First-principles data

The band of the bend of CH bonded to two C and Ir (the highest in wavenumber of 5 such; 3 modes per cell) at the reacting site after the step O-H* + Ir(MeCp)(chd) → O-Ir(chd)* + MeCpH (chd = 1,3-cyclohexadiene) on hydroxylated α-cristobalite SiO2(101) (single silanols, 4.9 OH/nm²) (1.6 nm² cell) was studied in r²SCAN+rVV10 (remark: such values missed their lab check in r2SCAN+rVV10; the product may have lower forms), where its harmonic wavenumber of the lowest mode in the band equals 1084 cm⁻¹ and its harmonic wavenumber of the highest mode in the band equals 1144 cm⁻¹.